Computed values

We ran ωB97X-D3(BJ) on gaseous AlPhCl2 (name: dichloro(phenyl)aluminium) and found that its net Hirshfeld charge on the Al atom is 0.54 e, its Hirshfeld charge on the phenyl ligand is -0.13 e and its charge on each chlorine atom by Hirshfeld partitioning is -0.21 e.
When the reaction Si-N + NH3 → Si-NH2 + H-N of one molecule with one Si-N bond in Si28B24N54C8H10 model of amorphous SiBCN with 8 at.% hydrogen (at one 1.84 Å bond picked for a low transition state and for a low product, with the attacked Si bonded to 4 N, and the leaving N to 3 Si at angles of 108° and 129° to the bond) is calculated with r2SCAN+rVV10 (remark: the glass is a bond-switching model; this glass's gap and easiest reactions may be those of defects), the ZPE(pre-reaction complex) − ZPE(free molecule) − ZPE(empty glass) is 0.14 eV, the zero-point vibrational energy (ZPVE) correction to the saddle-point energy relative to the free molecule and the gas-free glass is 0.13 eV and the ZPVE contribution to the reaction energy ΔE_r (w.r.t. the gas-phase reactant and guest-free glass) is 0.12 eV.
We ran binary-encounter-Bethe (BEB) theory on Hartree-Fock orbitals with an ωB97M-V threshold on gaseous ZnMe(OSiH3) (name: methyl(siloxo)zinc) (remark: not checked against measurements) and found that its total electron-impact ionization cross section at 12 eV is 0.257 Å², its total electron-impact ionization cross section at 15 eV is 1.26 Å², its total electron-impact ionization cross section at 20 eV is 3.68 Å², its total electron-impact ionization cross section at 30 eV is 7.14 Å², its total electron-impact ionization cross section at 50 eV is 10.1 Å² and its total electron-impact ionization cross section at 70 eV is 10.8 Å².
When an O atom (bonded to 3 In and 1 Ga; 3.79 Å from the defect) at interstitial H (charge -1; as H on metal; nearest metals In at 1.8 Å, In at 1.9 Å, Ga at 2.7 Å, Ga at 3.2 Å and In at 3.4 Å) in amorphous In-Ga-Zn oxide (In:Ga:Zn = 2:2:1) is calculated with DFT (r2SCAN) (remark: not checked against measurements; a learned potential made the glass; usually not the lowest form at this charge; without the cell's charged background, about 0.2 eV higher per unit of positive charge; with the core hole its sign may differ), the O 1s binding energy shift in the initial-state approximation, relative to the O mean in the pristine film is -0.25 eV and the initial-state O 1s core-level shift (CLS) from the same atom's binding energy in the pristine structure is -0.09 eV.